DFT-HSE06 gives Sc2LaBiO6 (Cc) (remark: doubtful: it includes the strain energy of another functional's geometry) an energy of mixing from ScBiO3 and ScLaO3 in the Cc structure of 10.96 meV/atom.